Computed values

RbK2SbBr6 (R3), neutral Sb vacancy defect, 40-atom host supercell, chemical potentials taken from the elemental phases | DFT (PBEsol) | ΔE_f 5.25 eV
(100)-oriented KNaSmNbO5 surface (P4/nmm), slab thickness = 5.6 Å | HISS | calculated band gap 4.83 eV
(11-20)-oriented hexagonal tantalum disilicide surface, slab thickness = 5.6 Å | r2SCAN+SOC | electronic density of states near the Fermi level (within about 0.2 eV) 0.555 states/eV per atom
Mg4IrPtAl2 (P-6m2) | hybrid DFT (HSE06) | electronic density of states near the Fermi level (within about 0.2 eV) 0.351 states/eV per atom
(0001)-oriented magnesium boron nitride surface (P63/m), slab thickness = 4.5 Å | MVS | electron affinity (EA) 2.38 eV
(11-20)-oriented RbScHgBr6 surface (P312), slab thickness = 14.1 Å | r2SCAN+D3(BJ) | valence band maximum below the vacuum level 7.20 eV
Ti2TaZn6 (P6/mmm), Mg at the Zn position, 1 in every 18 substituted | HSE12s | electronic density of states near the Fermi level (within about 0.4 eV) 0.459 states/eV per atom
zinc indium selenide (P-42m) | hybrid DFT (HSE06) | calculated width of the largest electronic gap close to E_F 1.830 eV | calculated electronic gap between occupied and empty levels 1.830 eV; vs observed: ZnIn2Se4 (defect chalcopyrite, I-4): band gap = 1.82 eV (photoelectric)